Computed values

When the reaction Ta-O + CH3OH → Ta-OCH3 + H-O of one molecule with one Ta-O bond in Ta2O5 in non-crystalline form (at one 2.03 Å bond picked as typical, with the attacked Ta bonded to 6 O, and the leaving O to 3 Ta at angles of 130° and 135° to the bond) is calculated with rev-vdW-DF2 on r2SCAN+rVV10 geometries (remark: the same calculation in r2SCAN+rVV10 missed its lab check on reaction energies; a learned potential made the glass; other bonds change too; the search is unsure in glasses with a metal; the attacked bond doesn't fully break), the E(product) − E(empty glass) − E(free molecule) is 1.24 eV.

We ran r2SCAN with a full core hole on an O atom (neighbours Zn at 2.01 Å (which has 5 O), Zn at 2.02 Å (4 O), Zn at 2.12 Å (4 O), In at 2.21 Å (5 O)) in amorphous In-Ga-Zn oxide (In:Ga:Zn = 5:1:6) (defect-free, quenched sample 7, 1 eV broadening, energy scale calibrated to ZnO's measured peak) (remark: not checked against measurements; a learned potential made the glass) and found that its oxygen K-edge photoabsorption cross section at peak 1 of 2 is 1.01 Mb and its X-ray absorption cross-section σ at the 2nd of 2 O K-edge peaks is 0.77 Mb.

We ran rev-vdW-DF2 on an ordered monolayer of the amine C4H11N (R-NH2 → RNH2*, R = butyl) on clean TiN(100) (3.2 molecules per nm², 2 per cell) (remark: this kind of calculation missed its lab check) and found that its monolayer height, measured from the uncoated surface's highest atom to the molecules' highest atom with H omitted is 4.6 Å.

When a shorted capacitor of polar (Pca21) ZrO2 (001) between W(110) electrodes (8 cation planes thick, bcc W strained to fit the film, abrupt single-domain model, polarization counted from cubic fluorite, with 1/2 N added for each outermost cation at its top interface, polarized toward the top interface, planes counted from the interface that the polarization points away from) is calculated with r2SCAN+rVV10 (remark: not checked against measurements), the average Bader charge of the cations in cation plane 7 is 2.68 e and the average Bader charge of the cations in cation plane 8 is 2.45 e.

We ran r2SCAN+rVV10 on a C atom (bonded to 3 H and O) of intact adsorbed OCH3 on adsorbate-free Cu(111) (coverage 1.14 per nm²) and found that its C-H bond distance is 1.09 Å, its C-O bond distance is 1.43 Å and its perpendicular height above the outermost heavy atom of the adsorbate-free substrate is 2.7 Å.

When Si2H6 on δ-Ni2Si(100) in the b < a < c setting, Ni-terminated, precovered with CO (5.7 nm⁻²) (1.05 nm² cell) is calculated with rev-vdW-DF2 (remark: an adsorbate has partly split; it may split as it lands), the q_Bader(ads) is 0.35 e, the adsorption-induced work function shift Δφ is -0.06 eV and the largest harmonic frequency of the adsorbed species is 2143 1/cm.

We ran ωB97X-D3(BJ) on the transition state of the gas-phase ligand exchange Mo(CH3)Cl4 + Al(CH3)3 → Mo(CH3)2Cl3 + Al(CH3)2Cl (doublet path, step 2 of 2) and found that its Mo–Cl distance (bond broken in the reaction) is 3.38 Å, its Mayer bond order for the molybdenum–chlorine bond that undergoes cleavage in the reaction is 0.12, its Al–C distance (bond broken in the reaction) is 2.76 Å, its Mayer bond order for the aluminum–carbon bond that undergoes cleavage in the reaction is 0.14, its Mo–C distance (bond formed in the reaction) is 2.14 Å and its Mayer bond order of the Mo–C bond formed in the reaction is 1.04.

We ran B3LYP-D4/C-PCM with no outer waters on aqueous [Ca(HSO4)(H2O)7]⁺ (square antiprismatic, singlet, ligand bound by 1 sulfuryl O, protonated at sulfuryl O; ligand, in any protonation state: sulfate) and found that its bond length from Ca to the sulfuryl O of the ligand is 2.455 Å, its shortest calcium–water bond length is 2.447 Å and its longest Ca–O(H2O) bond is 2.585 Å.

When a C atom (bonded to 3 H and C; one of 3 alike) of intact adsorbed (2,4-dimethylpentadienyl)(ethylcyclopentadienyl)ruthenium on OH-terminated m-HfO2(-111) (terminal OH: 2.3 nm⁻², bridging OH: 2.3 nm⁻²) (coverage 0.76 per nm²) is calculated with HSE06 ΔSCF on r2SCAN+rVV10 geometries (remark: not checked against measurements), the core-level C 1s binding-energy shift (relative to C bonded to 3 H and C in gaseous Ru(EtCp)(dmpd), C-C 1.50 Å) is -0.23 eV.

When As on Zn's site in zinc-blende ZnS [F-43m] (with the pure elements as reservoirs) is calculated with r2SCAN with HSE06 band edges (remark: not checked against measurements), the formation energy with the Fermi level at midgap is 3.62 eV and the preferred defect charge q with the electron chemical potential at mid-gap is 1 e.

We ran transition-state theory on RPBE//r2SCAN+rVV10 on the reaction NH3 → NH2* + H* (dissociative adsorption) on pristine InAs(110) surface (1.57 nm² cell) (remark: r2SCAN+rVV10 missed its lab check on barriers) and found that its log10 k_ads→TS (k in s⁻¹) at 400 °C is -0.5.

When the etch step (*Si)Si(OH)3 + HF(g) → *SiH + SiF(OH)3(g) (HF breaking the last Si-Si back bond; once the site has reacted with 2 H2O) on Si(110) surface with each topmost Si atom bonded to one H atom (1.25 nm² cell) is calculated with r2SCAN+rVV10 (remark: its k-points omit Γ, so the gap may be too wide; may include the relief of strain in an etched pit), the position of the slab's highest occupied electronic level after the step and loss of any gaseous product (vacuum level set to zero) is -5.35 eV and the E_LUMO − E_vac of the slab (after the step, any gaseous product desorbed) is -3.23 eV.

When Se on O's site in α-Ga2O3 [R-3c] is calculated with r2SCAN with HSE06 band edges (remark: an unsure finite-size correction; the host's gap may be too narrow), the trap level Et − Ev (6+/5+) is 0.74 eV, the trap depth Ec − Et (6+/5+) is 3.90 eV, the trap level Et − Ev (5+/4+) is 1.39 eV, the trap depth Ec − Et (5+/4+) is 3.25 eV, the trap level Et − Ev (4+/0) is 2.08 eV and the trap depth Ec − Et (4+/0) is 2.56 eV.

When an O atom (neighbours Ga at 1.88 Å (which has 4 O), Ga at 1.91 Å (5 O), Ga at 2.07 Å (5 O)) in amorphous oxide of In and Ga in the atomic ratio 1:5 (defect-free, quenched sample 3) is calculated with LAK ΔSCF on r2SCAN geometries (remark: not checked against measurements; a learned potential made the glass), the XPS chemical shift ΔEb of the O 1s level relative to its mean in the defect-free film is -0.09 eV.

When the gas-phase dissociative electron attachment e⁻ + NbCl4(OtBu) → NbCl3(OtBu)⁻ + Cl is calculated with r2SCAN-D4//ωB97X-D3(BJ) (remark: not checked against measurements), the thermodynamic threshold energy at 0 K is 1.74 eV.

When Zn on Si's site in ZrSiO4 [I41/amd] is calculated with DD-RSH-CAM, the photoluminescence linewidth at room temperature for recombination of a conduction-band electron with the defect in charge state -1 is 0.77 eV.

We ran r²SCAN on Fe on Ti's site in TiB2 [P6/mmm] and found that its Fe Bader charge is 0.92 e, its magnetic moment on the Fe atom is 3.01 Bohr magnetons, its defect relaxation volume is -0.8 Å3, its minimum Fe-B distance is 2.37 Å and its minimum Fe-Ti distance is 3.02 Å.

We ran r2SCAN + T-matrix and Boltzmann transport on an interstitial C atom (C_i) in β-silicon nitride [#176] (charge -2, no free-carrier scattering, 1e20 defects/cm³) (remark: this method missed its lab check on dopants that give free carriers; the defect's scattering is probably a little low; this method makes the pure crystal's conductivity far too high) and found that its mean defect scattering rate of 2 THz phonons is 2.6 ns⁻¹, its mean defect scattering rate of 3 THz phonons is 33 ns⁻¹, its mean defect scattering rate of 4 THz phonons is 65 ns⁻¹, its mean defect scattering rate of 6 THz phonons is 110 ns⁻¹, its mean defect scattering rate of 8 THz phonons is 130 ns⁻¹ and its mean defect scattering rate of 12 THz phonons is 140 ns⁻¹.

When an additional W atom in organosilicate glass (SiCOH) with a 25% fraction of CH2 bridging groups (charge +3, Fermi level at mid-gap, mean over cells' lowest sites) is calculated with DD-PBE0 on r2SCAN geometries (remark: not checked against measurements; the glass is a bond-switching model), the solution energy with a gas-phase W atom as reference is 2.41 eV.

We ran LAK on r2SCAN geometries on an O atom (bonded to 4 In at 2.11 to 2.58 Å) in amorphous oxide of In and Ga in the atomic ratio 3:1 (defect-free, quenched sample 7) (remark: such values missed their lab check; a learned potential made the glass) and found that its ¹⁷O quadrupole coupling C_Q (eQV_zz/h) is 3.26 MHz.

We ran ωB97M-V/SMD//B3LYP-D4 on the second intermediate in the aqueous cleavage of the Ge-Si bond of GeH(OH)2-SiH3 (a cluster model of SiGe) by F⁻ with NH4⁺ (3 further explicit waters, etchant at 1 mol/L, its parts already together, associative path; at this point: with the bond broken and a new group on the center) and found that its IAO-derived charge of the germanium center is 1.54 e, its intrinsic atomic orbital (IAO) charge of the departing silicon is -0.27 e and its Wiberg bond index of the newly formed Ge–F bond is 0.58.

When gaseous GeMe3(StBu) (name: (tert-butanethiolato)trimethylgermane) is calculated with G0W0@ωB97X-D3(BJ)//ωB97X-D3(BJ), the EB of occupied level 7 (numbered from the HOMO, degenerate levels grouped) is 13.2 eV, the EB of occupied level 8 (numbered from the HOMO, degenerate levels grouped) is 13.8 eV, the EB of occupied level 9 (numbered from the HOMO, degenerate levels grouped) is 14.2 eV, the EB of occupied level 10 (numbered from the HOMO, degenerate levels grouped) is 14.4 eV, the EB of occupied level 11 (numbered from the HOMO, degenerate levels grouped) is 15.2 eV and the EB of occupied level 12 (numbered from the HOMO, degenerate levels grouped) is 15.2 eV.

When the aqueous cleavage of the Si-O bond of Si(OH)3-OC(O)CH3 (a cluster model of deposited SiO2) by H3PO4 (3 further explicit waters, etchant at 1 mol/L, associative path) is calculated with LC-ωPBE-D3(BJ)/SMD//B3LYP-D4 (remark: this method missed its lab check), the Gibbs free energy of the reactant complex relative to the separated reactants at 25 °C is 12.6 kJ/mol, the Gibbs free energy of the first transition state (Si-O bond formation) relative to the separated reactants at 25 °C is 39.5 kJ/mol, the free energy of the adduct intermediate relative to the isolated reactants at 25 °C is 21.7 kJ/mol and the Gibbs energy ΔG of the post-reactive complex relative to the reactants at infinite separation (25 °C) is -13.1 kJ/mol.

When gaseous GeF2(OH)2 (name: difluorodihydroxygermane) is calculated with binary-encounter-Bethe (BEB) theory on G0W0 levels//ωB97X-D3(BJ) (remark: this method missed its lab check), the maximum total EI cross section is 8.60 Å².